LiMnRbTe2 in I-4m2, #119; r²SCAN+rVV10; E_form -1.06 eV per atom
CoMo in Cmme, #67; DFT (r2SCAN); E_form 0.17 eV per atom